Within r2SCAN+rVV10, LaAgPoS in R-3m is found to have an electron mass (in the ab plane) of 0.77 m_e and an electron mass (along c) of 1.3 m_e. Within r2SCAN+U, NaPb2VF8 in P-1 is found to have an electron mass (along b) of 34 m_e. C$_{15}$H$_{20}$Cl$_{2}$SiZr in P-1 was studied in r2SCAN+rVV10, where its electron mass (at 23° from a) equals 16 m_e, its electron mass (at 16° from [1−1−1]) equals 30 m_e and its electron mass (at 17° from [01−1]) equals 35 m_e. YAg$_{3}$Sc$_{2}$Te$_{6}$ in C2/m was studied in r2SCAN+rVV10, where its electron mass (at 14° from [101]) equals 0.64 m_e, its electron mass (at 14° from [10−1]) equals 0.85 m_e and its electron mass (along b) equals 0.88 m_e.